Computed values

Rb2NaInCl4 (P2/m) | PBEsol | minimum optical phonon frequency ω_min at the Γ point (imaginary modes negative) 32.72 cm-1 | relative permittivity εr (electronic contribution, averaged over directions) 3.018 | polarization-averaged long-wavelength refractive index 1.737
LaInTe2 (#160) | PBEsol | minimum optical phonon frequency ω_min at the Γ point (imaginary modes negative) 51.84 cm-1
VW (Fd-3m), +0.75% biaxial strain in the (111) plane | PBEsol | minimum optical phonon frequency ω_min at the Γ point (imaginary modes negative) 190.3 cm-1
Rb3AgO2 (#72) | PBEsol | minimum optical phonon frequency ω_min at the Γ point (imaginary modes negative) 12.94 cm-1 | relative permittivity εr (electronic contribution, averaged over directions) 3.772 | polarization-averaged long-wavelength refractive index 1.942
ordered MgZnSn0.5Si0.5O4 (#12) | PBEsol | minimum optical phonon frequency ω_min at the Γ point (imaginary modes negative) 137.0 cm-1
Sr2CN2F2 (P-3m1) | PBEsol | minimum optical phonon frequency ω_min at the Γ point (imaginary modes negative) 70.45 cm-1 | relative permittivity εr (electronic contribution, averaged over directions) 2.707 | polarization-averaged long-wavelength refractive index 1.645 | refractive index difference ne − no 0.198
TiNb2RuN4 (#25) | PET-OMAD-S (machine-learned potential) | minimum optical phonon frequency ω_min at the Γ point (imaginary modes negative) 134.2 cm-1
SrCu2SiS4 (#121), biaxial ε∥ = +1.2%, (001) plane | HSE06 | minimum optical phonon frequency ω_min at the Γ point (imaginary modes negative) 50.59 cm-1
ordered RuNiGe0.5Si0.5 (#99) | r²SCAN | minimum optical phonon frequency ω_min at the Γ point (imaginary modes negative) 138.2 cm-1
TaCo2B2 (#139), biaxial ε∥ = -0.75%, (110) plane | r²SCAN | minimum optical phonon frequency ω_min at the Γ point (imaginary modes negative) 158.8 cm-1
TaMn2 (#139) | PET-OMat-S (machine-learned potential) | minimum optical phonon frequency ω_min at the Γ point (imaginary modes negative) 145.2 cm-1
AgTl2AlF6 (#225) | WC | minimum optical phonon frequency ω_min at the Γ point (imaginary modes negative) -35.33 cm-1
In4Al3P6Sb (#8) | r²SCAN | minimum optical phonon frequency ω_min at the Γ point (imaginary modes negative) 55.64 cm-1
NbMo2 (Cmcm), at 2 GPa | r²SCAN | minimum optical phonon frequency ω_min at the Γ point (imaginary modes negative) 142.0 cm-1
Rb2ScInBr6 (R3), on the lattice of K2ScInBr6 | PBEsol | minimum optical phonon frequency ω_min at the Γ point (imaginary modes negative) 25.61 cm-1 | relative permittivity εr (electronic contribution, averaged over directions) 4.063 | polarization-averaged long-wavelength refractive index 2.016
RbFeO6Cl (#149) | AM05 | minimum optical phonon frequency ω_min at the Γ point (imaginary modes negative) -51.70 cm-1